DFT results

formula & symmetry & case & functional & remark & result \\
\hline
Mg$_{2}$Ga$_{2}$Al$_{3}$ & C2/m, No. 12 & (010) facet, 10.1 Å film & LDA & doubtful: it includes the strain energy of another functional's geometry & surface formation energy 1.0 J/m^2 \\
NbW$_{2}$Mo$_{8}$ & C2/m, No. 12 & neutral Nb-on-W antisite, 33-atom cell, from the pure elements & r²SCAN & - & formation enthalpy -0.4 eV \\
Li$_{2}$SnS$_{3}$ & Cmc2$_{1}$, No. 36 & - & GGA-PBEsol & - & direction-averaged hole mass m$_{h}$ (harmonic mean) 0.700 m0 \\
K$_{2}$ThAu$_{2}$Te$_{4}$ & C2/m, No. 12 & - & revTPSS & doubtful: it includes the strain energy of another functional's geometry & ΔE$_{f}$ -0.8 eV per atom \\
Ca2CoWO6 & P21/c & neutral Co vacancy, 40-atom cell & r²SCAN & - & cell spin magnetic moment 11 Bohr magnetons; largest on-site spin moment 3.001 Bohr magnetons \\
AgAlSiSe$_{4}$ & I$\bar{4}$, No. 82 & Ag-site Hg, 1 in 5 & GGA-PBEsol & - & ΔE$_{sub}$ 1.2 eV \\
2H-MoTe2 & P63/mmc & Ir substituting for Mo, 1 in 8 & r²SCAN & doubtful: it includes the strain energy of another functional's geometry & ΔE$_{sub}$ 1.6 eV \\
NaLiScSbS$_{4}$ & P2/m, No. 10 & - & LDA (VWN) & - & average electron effective mass 0.75 m0 \\